Calculated properties

We ran DFT-r2SCAN on Sr2IrSi2 in C2/m and found that its bulk resistivity times mean free path along the axis where the product is largest is 66.2 ×10⁻¹⁶ Ω m².
When Ca3MgNi14 in R3m is calculated with DFT-r2SCAN, the bulk resistivity times mean free path along the axis where the product is largest is 22.6 ×10⁻¹⁶ Ω m² and the transport spin polarization is 16 %.
When Mg2PtZn in I-4m2 is calculated with DFT-r2SCAN, the bulk resistivity times mean free path along the axis where the product is largest is 15.3 ×10⁻¹⁶ Ω m².
When V4As3 in C2/m is calculated with DFT-r2SCAN, the bulk resistivity times mean free path along the axis where the product is largest is 71.4 ×10⁻¹⁶ Ω m².
When NbV2Al4 in I4/mmm is calculated with DFT-r2SCAN, the bulk resistivity times mean free path along the axis where the product is largest is 29.8 ×10⁻¹⁶ Ω m².
When NbRuRhAu in Pmmm is calculated with DFT-r2SCAN, the bulk resistivity times mean free path along the axis where the product is largest is 15.6 ×10⁻¹⁶ Ω m² and the transport spin polarization is -15 %.
We ran DFT-r2SCAN on Cu2Au3Zn3 in P-62m and found that its bulk resistivity times mean free path along the axis where the product is largest is 13.5 ×10⁻¹⁶ Ω m².
We ran DFT-r2SCAN on Bi3O3S in R-3 and found that its bulk resistivity times mean free path along the axis where the product is largest is 69.5 ×10⁻¹⁶ Ω m².